First-principles data

Crystal & Symmetry & System & Functional & Specific surface energy [J m⁻²] \\
\hline
Mg2ZnO3 & P-3m1 & (10-12) surface, ending in Mg2ZnO3 over Mg2ZnO3 & r2SCAN & 1.0 \\
ThReB4 & Cmmm & (010) surface, ending in Th over 2 B & r2SCAN & 2.4 \\